r²SCAN+U gives Li$_4$Cr$_3$F$_{12}$ (C2) a crystallographic density D$_x$ of 3.52 g/cm3 and an energy above the lowest-energy combination of other phases of 10 meV/atom.
PBE gives Ni$_7$B$_3$ (P6$_3$mc) a net spin moment of 0.00 μ_B/atom.
r²SCAN predicts that Ba$_3$Mo$_2$O$_5$N$_2$ (I4/mmm) has a crystallographic density D$_x$ of 6.47 g/cm3, an energy above the lowest-energy combination of other phases of 56 meV/atom and a cohesive energy per atom of 5.60 eV atom⁻¹.
r²SCAN+U gives K$_3$NiO$_2$(O$_2$) (P$\bar{1}$) a crystallographic density D$_x$ of 2.97 g/cm3.
r²SCAN gives Rb$_4$Ge$_9$ (I4mm) an atomic volume of 33.7 Å³/atom.
r²SCAN gives LaRu$_2$Ga$_2$ (I4/mmm) a net spin moment of 0.00 μ_B/atom.
r²SCAN gives nickel(II) chromite (NiCr$_2$O$_4$) (Imma) a net spin moment of 0.14 μ_B/atom. Measurements on NiCr2O4 (spinel, Fd-3m) find a saturation moment per atom of 0.043 μB.
r²SCAN gives Li$_2$Gd$_3$Mg$_{13}$Ru$_2$ (Pmmm) a net spin moment of 0.36 μ_B/atom.
vdW-DF-cx predicts that Tl$_2$PbSb$_2$O$_5$ (Imm2) has an atomic volume of 19.5 Å³/atom.
r²SCAN gives BaCl$_2$·2H$_2$O (P4/nmm) a net spin moment of 0.00 μ_B/atom.
r²SCAN+rVV10 gives RbMn$_4$P$_3$ (P4/mmm) an atomic volume of 20.1 Å³/atom.
r²SCAN+rVV10 gives Hg4SeS3 (Pm) a net spin moment of 0.00 μ_B/atom.
PBE predicts that TaMnNi2 (I4/mmm) has a ΔE$_f$ of -0.20 eV atom⁻¹.
r²SCAN gives Hf6Co8Be15 (Fm-3m) an atomic volume of 11.2 Å³/atom.
HSE06 predicts that Li2AlMoO4 (R-3m) has a crystallographic density D$_x$ of 4.98 g/cm3.
r²SCAN gives GdYb$_4$O$_4$ (I4/m) a ΔE$_f$ of -2.73 eV atom⁻¹.
r²SCAN+D4 predicts that AsHCl$_2$ (P2$_1$2$_1$2$_1$) has an atomic volume of 22.0 Å³/atom.
PBE linear response, Monte Carlo predicts that VFe$_2$Ru (F$\bar{4}$3m) (transition: Curie) has a Curie point from linear-response theory of 925 K.
r²SCAN gives Y$_2$FeOs$_3$ (R$\bar{3}$m) a largest local moment of 2.77 μB, a volume magnetization μ$_{0M}$ of 0.26 T, a magnitude of the spin polarisation of the Fermi-level density of states of 34 % and an energetic preference for ferromagnetism over the lowest-lying alternative ordering of 63 meV per magnetic atom.
r²SCAN+U gives LiNiF$_3$ (R$\bar{3}$) a crystallographic density D$_x$ of 3.95 g/cm3 and an energy above the lowest-energy combination of other phases of 19 meV/atom.
G₀W₀@r²SCAN predicts that K$_2$CaAs$_2$O$_7$ (C2/c) has a calculated difference between the direct and fundamental G0W0 band gaps without excitonic effects of 0.00 eV.
r²SCAN+rVV10 gives Ni$_2$PdF$_6$ (P$\bar{3}$1m) a largest local moment of 1.67 μB, a volume magnetization μ$_{0M}$ of 0.22 T and an energetic preference for ferromagnetism over the lowest-lying alternative ordering of -57 meV per magnetic atom.
BEEF-vdW against the same structure predicts that Zr$_2$Ir (I4/mcm) (compare: structure) has a BEEF-vdW energy relative to the lower-energy structure reported in its trial of 10 meV/atom.
HSE06 predicts that LiInHfO$_4$ (Imma) has a calculated lowest direct bandgap of 4.75 eV.
r²SCAN+rVV10 gives PtPoO4 (P2/c) a net spin moment of 0.00 μ_B/atom.
r²SCAN gives CuAu$_2$O$_4$ (P4/m) a largest local moment of 0.57 μB, a volume magnetization μ$_{0M}$ of 0.00 T and an energetic preference for ferromagnetism over the lowest-lying alternative ordering of -4 meV per magnetic atom.
r²SCAN predicts that TaCo4P3 (Imm2) has a crystallographic density D$_x$ of 8.84 g/cm3, an energy above the lowest-energy combination of other phases of 183 meV/atom, a cohesive energy per atom of 5.04 eV atom⁻¹ and a density of states at the Fermi energy of 0.49 per eV per atom.
r²SCAN+rVV10 predicts that vanadium difluoride (VF$_2$) (P$\bar{3}$m1) has a ΔE$_f$ of -2.95 eV atom⁻¹.
PBE predicts that Cs$_2$MnI$_4$ (P2$_1$/m) has a crystallographic density D$_x$ of 3.79 g/cm3, an energy above the lowest-energy combination of other phases of -19 meV/atom and a cohesive energy per atom of 2.65 eV atom⁻¹.
HSE06 predicts that PbZrO3 (R3c) has a calculated E$_{gap}$ of 4.00 eV.
r²SCAN predicts that Ni$_2$SbP$_3$ (Pc) has a net spin moment of 0.00 μ_B/atom.
r²SCAN+rVV10 gives K$_2$Na$_8$O$_5$ (R$\bar{3}$m) a ΔE$_f$ of -1.32 eV atom⁻¹.